{"formula": "MgSiAsP", "sg": "Cc", "xc": "r2SCAN", "C44 [GPa]": 51.9, "C55 [GPa]": 51.9, "C66 [GPa]": 34.0, "C15 [GPa]": -0.1, "C25 [GPa]": -0.1, "C35 [GPa]": -1.2}
{"formula": "trigonal SnFe2Sr3O9", "sg": "P-3m1, #164", "xc": "r²SCAN+U", "μ_0M_s [T]": 0.51, "spin polarization at E_F [%]": 73}
{"formula": "monoclinic HfU2K2S6", "sg": "C2/m, #12", "xc": "r²SCAN+rVV10", "mean Bader charge on potassium atoms [e]": 0.82, "mean Bader charge on uranium atoms [e]": 1.94, "mean Bader charge on hafnium atoms [e]": 2.19, "mean Bader charge on sulfur atoms [e]": -1.28}
{"formula": "Fe2Rh5ZnB2", "sg": "P4/mbm", "xc": "r2SCAN", "density of electronic states at ε_F [per eV per atom]": 0.35}